Simulation summary

DD-PBE0 on HSE06 geometries gives an yttrium–aluminum defect pair (Y_La–Al_La) in hexagonal lanthanum(III) oxide [P-3m1] (charge +1, spin 1/2, about C1 symmetry, nucleus: La with 7 O at 2.33 to 3.17 Å, 3.17 Å from the atom with the most spin) (remark: a lower, rearranged state exists; the isotropic part lacks core polarization) an isotropic HFCC for lanthanum-139 of -8.55 MHz and an axial component T of the ¹³⁹La A-tensor (A∥ = a_iso + 2T) of 2.02 MHz.

DD-PBE0 on HSE06 geometries gives a vacancy–germanium defect pair (v_O–Ge_Zr) in monoclinic zirconium oxide (charge +1, spin 1/2, on the O site with 3 Zr at a mean 2.09 Å, about C1 symmetry, nucleus: Zr with 7 O at 2.06 to 2.28 Å, 3.72 Å from the atom with the most spin) (remark: this charge is never the stable one; the isotropic part lacks core polarization) an axial hyperfine parameter b of ⁹¹Zr (defined by A∥ = a + 2b) of -0.71 MHz.

rev-vdW-DF2 predicts that CH2CH2OH on CH2CHCHCH2-precovered Ru(0001) (2.0 CH2CHCHCH2/nm²) (slab cell with a surface area of 1.02 nm²) has a net charge of the adsorbed species by Bader analysis of -0.33 e, a work function change upon adsorption, ΔΦ of -0.31 eV and a highest harmonic wavenumber of the adsorbate of 3335 cm^-1.

HSE06 on r²SCAN geometries predicts that a Ga atom (bonded to 4 O; 2.81 Å from the defect) at an O vacancy with one H 2.5 Å away (charge -1; as H on metal; the missing O was bonded to 1 Ga and 2 Zn; the metals nearest to the vacant site are Zn at 1.3 Å, Ga at 1.7 Å, Ga at 2.8 Å, Zn at 2.9 Å and Zn at 3.4 Å) in amorphous In-Ga-Zn oxide (In:Ga:Zn = 1:3:6) (remark: such values missed their lab check; a learned potential made the glass; metals trap two of the electrons, and in HSE06 such forms are almost never as stable as charge +1) has a ⁷¹Ga C_Q of 11.5 MHz.

DD-PBE0 on HSE06 geometries predicts that a substitutional niobium impurity at the gallium site (Nb_Ga) in hexagonal gallium mononitride (charge +1, spin 1/2, about C1 symmetry, nucleus: Ga with 4 N at 1.93 to 1.96 Å, 3.28 Å from the atom with the most spin, the higher in isotropic coupling's size of 2 such) has a ⁶⁹Ga quadrupole coupling constant of 10.4 MHz and a N↑ − N↓ in the atom's Voronoi cell of 0.011 electrons.

r²SCAN gives a tin–carbon defect pair (Sn_Hf–C_O) in monoclinic hafnium dioxide [P2_1/c] (energetically preferred configuration in each charge state) (remark: not checked against measurements) a ΔV_rel (q = +2, E_F = E_V) of 6.2 Å3, a relaxation volume ΔV_rel of the +2 charge state, Fermi energy at the conduction band edge of 8.0 Å3, a sensitivity of the defect formation energy to biaxial tensile strain in the (001) plane, charge state +2, electron chemical potential at the VBM of -77 meV/% and a strain derivative of the defect formation energy under uniaxial tension along [100], charge state +2, Fermi level at the VBM of 113 meV/%.

r²SCAN ΔSCF on r²SCAN+rVV10 geometries predicts that an I atom (bonded to 3 Mo of the surface) of reacted TiI4 (split into I3Ti (on Mo) and I (on Mo)) on bare Mo(110) (coverage 0.89 per nm²) (remark: its lab check passed, but had no case like this; other products may be lower) has an E_B(I 3d5/2) (E_F = 0, calibrated to one experimental line) of 620.20 eV.

r²SCAN+rVV10 predicts that the etch step (*NH)(*O)Si(OH)2 + H2O(g) + H2O(g) → (*O)Si(OH)3 + *NH2 + H2O(g) (H2O breaking the Si-N back bond, with a second H2O as the proton's relay; once the site has reacted with 1 H2O) on NH2/OH/NH-terminated a-Si2N2O (1.7, 3.4 and 3.4 groups/nm², respectively) (reaction site: Si, initial bonds to O: 1.62, 1.63 and 1.66 Å, to N: 1.71 Å, bond broken: 1.71 Å, cell area: 1.18 nm²) (remark: its edge-sharing tetrahedra may be unusually reactive; one patch of a glass that a learned potential made; one site of one small amorphous model; the surface is metastable, as it has a lower form) has a highest occupied orbital energy ε_HOMO of the slab relative to E_vac (post-step, any volatile product removed) of -5.46 eV, an E_LUMO of the reacted slab (E_vac = 0, any gas product removed) of -1.10 eV and an outward surface dipole change per cell from before to after the step, with any gas-phase product removed of -0.12 e Å.